Compound; Space group; System; Method; Remark; Result
IrNi4; -; (100) film, about 8 Å thick ({310} on the underlying cubic axes), with Cu for the outermost Ni; DFT-HSE06; doubtful; work function Φ 4.48 eV
Rh8Al; I4/mmm; (110) surface, 22.7 Å film; DFT-PBEsol; -; surface formation energy 2.63 J/m^2